Compound & System & Theory & Remark & Result \\
\hline
Mo(110) with a terrace F coverage of 0.9 nm⁻² & etch step *MoF4 + *F → MoF5(g) (the Mo is an adatom, and takes F from the terrace), simulation cell with a 1.12 nm² cross-section parallel to the surface & r2SCAN+rVV10 & not checked against measurements & reaction energy to the adsorbed products, before desorption 0.96 eV; energy of reaction forming the adsorbed product, lowest-energy structure found 0.67 eV \\
Ru(C$_{2}$H$_{5}$)(ads) → Ru(CH$_{3}$CH)(ads) + H(ads) on the Ru(10$\bar{1}$1) surface & - & optB88-vdW//rev-vdW-DF2 & this method puts whole depositions too far uphill & ΔE of reaction with adsorbates at infinite separation 0.02 eV \\